[HSE12s] ZnAlAsSe (R3m): calculated min. direct gap = 2.516 eV, reciprocal of the direction-averaged inverse hole effective mass = 0.284 mₑ